Simulation summary

Formula, Case, Functional, Remark, Result
the reaction Ru(C2H5)Cp(CO)2* + H* → Ru(C2H5)(CO)2* + CpH* on Ru(10-15), -, harmonic transition-state theory on rev-vdW-DF2, "this method missed its lab check on barriers; only an estimate, as no saddle converged", "log10 k_fwd (s⁻¹ per site, unit coverages) at 200 °C -4.2; log10 k_fwd (s⁻¹ per site, unit coverages) at 300 °C -1.0; log10 k_fwd (s⁻¹ per site, unit coverages) at 400 °C 1.3; log10 kb (s⁻¹ per site, unit coverages) at 300 °C -14.0"
MoCl4* + H* → MoCl3* + HCl* on Mo(321), -, harmonic transition-state theory on optB88-vdW//rev-vdW-DF2, "the same calculation in rev-vdW-DF2 missed its lab check on barriers; probably too high; only an estimate, as no saddle converged; a reactant or product has no intact minimum", "log10 k_fwd (s⁻¹ per site, unit coverages) at 200 °C -16.6; log10 k_fwd (s⁻¹ per site, unit coverages) at 300 °C -11.1; log10 k_fwd (s⁻¹ per site, unit coverages) at 400 °C -7.2"
reaction Rh(CH2CHCHCH2)(Cp)* + H* → Rh(CH2CHCHCH2)* + CpH* on Rh(211), -, harmonic transition-state theory on r2SCAN+rVV10//rev-vdW-DF2, "the same calculation in rev-vdW-DF2 missed its lab check on barriers; the path may rise further; only an estimate, as no saddle converged; the slab's lower magnetic state isn't used", "log10 k_fwd (s⁻¹ per site, unit coverages) at 200 °C -8.2; log10 k_fwd (s⁻¹ per site, unit coverages) at 300 °C -4.5; log10 k_fwd (s⁻¹ per site, unit coverages) at 400 °C -1.8; log10 kb (s⁻¹ per site, unit coverages) at 300 °C -9.8"
decomposition of adsorbed TiBr3 to adsorbed TiBr2 and adsorbed Br on silicon-terminated TiSi(210) (indexed with b < c < a), -, harmonic transition-state theory on r2SCAN+rVV10//rev-vdW-DF2, the same calculation in rev-vdW-DF2 missed its lab check on barriers, "log10 of the forward rate coefficient in s⁻¹ at 200 °C 6.3; log10 of the forward rate coefficient in s⁻¹ at 300 °C 7.4; log10 of the forward rate coefficient in s⁻¹ at 400 °C 8.1; log10 kb (s⁻¹ per site, unit coverages) at 300 °C 11.7"
Mo(OH)* → MoO* + H* on the Si-terminated tetragonal MoSi2(112) surface, -, harmonic transition-state theory on optB88-vdW//rev-vdW-DF2, the same calculation in rev-vdW-DF2 missed its lab check on barriers, "log10 of the forward rate coefficient in s⁻¹ at 200 °C -0.8; log10 of the forward rate coefficient in s⁻¹ at 300 °C 1.5; log10 of the forward rate coefficient in s⁻¹ at 400 °C 3.1; log10 kb (s⁻¹ per site, unit coverages) at 300 °C -1.4"
the reaction cyclo[C(CCH3)CCHCHCH]* → cyclo[CCCHCHCH]* + CH3C* on Si-terminated CoSi2(111), -, harmonic transition-state theory on RPBE//rev-vdW-DF2, -, "log10 of the forward rate coefficient in s⁻¹ at 200 °C 0.8; log10 of the forward rate coefficient in s⁻¹ at 300 °C 3.0; log10 of the forward rate coefficient in s⁻¹ at 400 °C 4.6; log10 kb (s⁻¹ per site, unit coverages) at 300 °C 8.4"
Al(CH3)Cl(ads) → AlCl(ads) + CH3(ads) on Cu(111), -, harmonic transition-state theory on optB88-vdW//rev-vdW-DF2, the same calculation in rev-vdW-DF2 missed its lab check on barriers, "log10 of the forward rate coefficient in s⁻¹ at 200 °C 3.2; log10 of the forward rate coefficient in s⁻¹ at 300 °C 4.7; log10 of the forward rate coefficient in s⁻¹ at 400 °C 5.8; log10 kb (s⁻¹ per site, unit coverages) at 300 °C 10.5"
reaction Hf(N(CH3)2)(NH)* → Hf(N(CH3)2)* + NH* on Hf/N-terminated HfN(100), -, harmonic transition-state theory on rev-vdW-DF2, this method missed its lab check on barriers; the program warned about an electronic state, "log10 of the forward rate coefficient in s⁻¹ at 200 °C -12.5; log10 of the forward rate coefficient in s⁻¹ at 300 °C -8.0; log10 of the forward rate coefficient in s⁻¹ at 400 °C -4.9; log10 kb (s⁻¹ per site, unit coverages) at 300 °C 11.8"
the reaction cyclo[CCH(O)CHCH2CHCH]* + O* → cyclo[CCH(O)CHCHCHCH]* + OH* on Ir(211), -, harmonic transition-state theory on optB88-vdW//rev-vdW-DF2, the same calculation in rev-vdW-DF2 missed its lab check on barriers, "log10 k_fwd (s⁻¹ per site, unit coverages) at 200 °C 0.0; log10 k_fwd (s⁻¹ per site, unit coverages) at 300 °C 2.3; log10 k_fwd (s⁻¹ per site, unit coverages) at 400 °C 4.0; log10 kb (s⁻¹ per site, unit coverages) at 300 °C 1.1"
H-elimination step cyclo[CCHCHCHCH]* → cyclo[CCCHCHCH]* + H* on a NiAl(110) slab with Al/Ni termination, -, harmonic transition-state theory on RPBE//rev-vdW-DF2, -, "log10 of the forward rate coefficient in s⁻¹ at 200 °C 7.3; log10 of the forward rate coefficient in s⁻¹ at 300 °C 8.3; log10 of the forward rate coefficient in s⁻¹ at 400 °C 9.1; log10 kb (s⁻¹ per site, unit coverages) at 300 °C 7.2"
*AlH(CH3) → *AlH + *CH3 on the Al-terminated (110) facet of Al3Ti, -, harmonic transition-state theory on rev-vdW-DF2, this method missed its lab check on barriers; the saddle is mainly another motion than the bond's breaking, "log10 of the forward rate coefficient in s⁻¹ at 200 °C 6.9; log10 of the forward rate coefficient in s⁻¹ at 300 °C 7.9; log10 of the forward rate coefficient in s⁻¹ at 400 °C 8.6; log10 kb (s⁻¹ per site, unit coverages) at 300 °C 11.6"
the reaction SiI2N(C(CH3)(NCH(CH3)2))(CH(CH3)2)* → iPr-amd* + SiI2* on Si-terminated NiSi2(111), "iPr-amd: N,N'-diisopropylacetamidinate", harmonic transition-state theory on rev-vdW-DF2, this method missed its lab check on barriers; a reactant or product has no intact minimum; further bonds break past the saddle, log10 of the forward rate coefficient in s⁻¹ at 200 °C 6.3; log10 of the forward rate coefficient in s⁻¹ at 300 °C 7.5; log10 of the forward rate coefficient in s⁻¹ at 400 °C 8.4